formula; space group; method; plasma frequency ωp [eV]; r.m.s. Fermi speed [×10⁵ m/s]; product of electrical resistivity ρ and carrier mean free path λ [×10⁻¹⁶ Ω m²]; ωp,min [eV]; ħω_p (max) [eV]; resistivity–mean free path product along the best axis [×10⁻¹⁶ Ω m²]
monoclinic EuAgScS3; C2/m; r2SCAN meta-GGA; 0.56; 1.05; 291; 0.18; 0.68; 173
orthorhombic Zr2CuSi4; Cmcm; r2SCAN meta-GGA; 3.34; 5.17; 24.2; 2.13; 3.97; 17.6
hexagonal Y3Mg3PdCuAu; P-6; r2SCAN meta-GGA; 3.93; 4.08; 14.1; 3.31; 4.94; 8.90
monoclinic AgAuSn2; P2_1/m; r2SCAN meta-GGA; 5.94; 8.84; 13.1; 5.55; 6.19; 12.2
Hf2AgAu3; P4mm; r2SCAN meta-GGA; 2.67; 4.34; 32.3; 1.86; 2.99; 26.4
orthorhombic PdAu14Sb; Amm2; r2SCAN meta-GGA; 5.16; 7.47; 14.8; 4.92; 5.37; 14.0
hexagonal Sr2Ca2Zn3Si5; P-6m2; r2SCAN meta-GGA; 3.32; 6.82; 33.2; 0.21; 4.06; 22.2
tetragonal SrCu2Au4; I4/mmm; r2SCAN meta-GGA; 5.25; 7.38; 14.3; 4.89; 5.42; 14.2